DFT results

## hafnium titanate (I$\bar{4}$m2, No. 119)
GW (G0W0 from r²SCAN) results
calculated energy gap: 3.97 eV
measured: HfTiO4 (orthorhombic, Pbcn): optical gap 3.42 eV (nanostructure, nanocrystalline sputtered film, allowed indirect transition, optical transmission)

## indium telluride chloride (C2/m, No. 12)
derived from perturbation theory for the dielectric response (r²SCAN) results
Δn (in-plane): 0.364

## As1 B2 Ca3 H9 (P2$_1$, No. 4)
r2SCAN results
magnetic moment per atom: 0.00 μ_B/atom

## Be1 Ir1 P1 (P2$_1$3, No. 198)
r2SCAN results
ρ$_{calc}$: 9.59 g/cm^3
cohesive energy: 5.09 eV atom⁻¹
DOS at the Fermi level: 0.60 per eV per atom